At the HSE06+SOC level, the In$_{0.875}$Ga$_{0.125}$As$_{0.875}$Sb$_{0.125}$/Al$_{0.5625}$Ga$_{0.4375}$As$_{0.4375}$Sb$_{0.5625}$ interface, strained to InP (001) shows a conduction band discontinuity ΔE$_c$ (positive if higher in Al$_{0.5625}$Ga$_{0.4375}$As$_{0.4375}$Sb$_{0.5625}$) of 1.19 eV, a valence band discontinuity ΔE$_v$ (positive if higher in In$_{0.875}$Ga$_{0.125}$As$_{0.875}$Sb$_{0.125}$) of 0.0682 eV, a computed energy gap of In$_{0.875}$Ga$_{0.125}$As$_{0.875}$Sb$_{0.125}$ of 0.195 eV and a computed energy gap of Al$_{0.5625}$Ga$_{0.4375}$As$_{0.4375}$Sb$_{0.5625}$ of 1.45 eV.